TiSnO4 [I-4m2, tetragonal], (100) surface plane, 3.8 Å film by PBE → E_vac − E_CBM 4.66 eV
TiGeSi, (001) film, about 9 Å thick (on the ordered crystal's own axes), with C for the outermost Ge by vdW-DF-cx → workfunction 4.03 eV
InSbSe3, 2D sheet by r2SCAN → DOS near E_F (about ±0.4 eV) 0.175 states/eV per atom
zinc telluride (ZnTe) [F-43m, cubic], Li_Zn defect, 1 in 16 by PBE → theoretical widest gap in the density of states around E_F 1.232 eV, theoretical energy separation between the highest filled and lowest empty states 0.000 eV; vs lab value: undoped ZnTe (zincblende, F-43m): band gap 2.3 eV
In3Ga2P3As2 [Imm2, orthorhombic] by PBEsol → B_0 67 GPa
Ti2GaSi, (010) slab, about 10 Å thick (on the ordered crystal's own axes), with Cd for the outermost Ga by MS2 → theoretical E_gap 0.00 eV
zirconium germanate (ZrGeO4) [I4_1/a, tetragonal], (001) surface plane, 5.3 Å film by MS2 (remark: doubtful: it includes the strain energy of another functional's geometry) → specific surface energy 1.06 J m-2
Ga2SeS [P-3m1, trigonal], 2D sheet, 1 layer by optB88-vdW (remark: doubtful) → E_vac − E_VBM 6.44 eV
HInO2 [Pmn2_1, orthorhombic], (100) surface plane, 8.2 Å film by AM05 → E_vac − E_VBM 6.10 eV
beta-HGaO2, Mg_Ga defect, 1 in 8 by LDA → M_tot per cell 1 μ_B, largest local spin magnetic moment μ_spin 0.205 μ_B
ZrPtGe2 [Pmn21] by PBE → lattice parameter a 4.111 Å, lattice parameter b 6.270 Å, unit cell dimension c 5.605 Å, density ρ 9.922 g cm⁻³, nearest-neighbor distance averaged over all atoms 2.614 Å, smallest interatomic separation 2.556 Å
In2PAs [R3m, rhombohedral], (11-20) surface plane, 8.6 Å film by SevenNet-l3i5+D3(BJ) (machine-learned potential) → specific surface energy 0.70 J m-2
ZrGa3 [I4/mmm], (100) surface, 9.7 Å film by r2SCAN+rVV10 → DOS near E_F (about ±0.2 eV) 0.545 states/eV per atom
CdZnSeTe [R3m, rhombohedral] by LDA → theoretical E_gap 0.38 eV
WNi [P4/mmm, tetragonal], (110) surface plane, 7.5 Å film by AM05 → theoretical E_gap 0.00 eV
Cd2HgS2Se [P3m1, trigonal], (11-20) surface plane, 8.5 Å film by HSE06@PBE → theoretical smallest direct gap 1.969 eV
In2Ga4PSb3As2 [Pm, monoclinic] by SevenNet-l3i5 (machine-learned potential) → Hill-averaged shear modulus G_H 21.83 GPa, Hill Young's modulus E_H 56.53 GPa, maximum zone-centre phonon frequency ω_max of the modelled cell 310.9 cm-1, mixing energy relative to In2Ga4PAs5 and In2Ga4PSb5 in the Pm structure 12.81 meV per atom, Poisson's ratio (Voigt–Reuss–Hill average) 0.295, Vickers hardness H_V from an empirical formula 3.296 GPa
SnGeO4 [P2_1/c, monoclinic] by HSE06@PBE → theoretical E_gap 2.85 eV
wurtzite ZnSe [P63mc] by PBE → lattice parameter a 4.050 Å, unit cell dimension c 6.652 Å; vs lab value: a = 4.01, c = 6.54 Å (wurtzite)
AlCu [R-3m, rhombohedral] by LDA → DOS near E_F (about ±0.4 eV) 0.310 states/eV per atom
Hf4WC5 [R-3m, rhombohedral], Va_Hf^{×} defect (site 2 of 2), 30-atom cell by PBEsol → average displacement of first-nearest-neighbor atoms away from the defect site 0.101 Å, largest host-atom relaxation distance 0.105 Å
PbSe [Cmcm], sheet, 4 layers by rev-vdW-DF2 → theoretical E_gap 0.91 eV; vs lab value: bulk PbSe (phase not stated): band gap 0.26 eV (direct, at L point)
GeSi2N4 [P2_1/m, monoclinic], (010) surface plane, 4.4 Å film by HSE06@PBE → E_vac − E_CBM 4.94 eV
zinc-blende mercury selenide [F-43m, cubic], (110) surface plane, 13.0 Å film by LDA (remark: doubtful: it includes the strain energy of another functional's geometry) → specific surface energy 0.32 J m-2
germanium selenide (GeSe), 2D sheet by HSE03 → E_vac − E_CBM 3.30 eV
LaSbTe [P4/nmm], (100) surface, 10.9 Å film by PET-MAD-S 1.6 (machine-learned potential) → specific surface energy 0.86 J m-2
K2ClBr [R-3m] by PBE (remark: doubtful: it includes the strain energy of another functional's geometry) → formation energy per atom -1.87 eV atom⁻¹
MgCo6Si2Ge4 [P-6m2] by PET-OMat-S (machine-learned potential) → B_0 161 GPa
Ge2SiN4 [Cc, monoclinic], Va_Si^{×} defect, 28-atom cell by LDA → M_tot per cell 4 μ_B, largest local spin magnetic moment μ_spin 0.760 μ_B
zinc-blende cadmium telluride, (110) surface plane, 13.9 Å film by HSE06 → theoretical E_gap 2.07 eV; vs lab value: bulk CdTe (F-43m): band gap 1.44 eV (298 K)
diiron silicide (Fe2Si) [I4/mmm, tetragonal], Sb_Si defect, 1 in 9 by r2SCAN+rVV10 (remark: doubtful: it includes the strain energy of another functional's geometry) → substitutional energy -0.01 eV
TiVO4 [Cmmm, orthorhombic], (100) surface plane, 12.9 Å film by PBE → workfunction 5.64 eV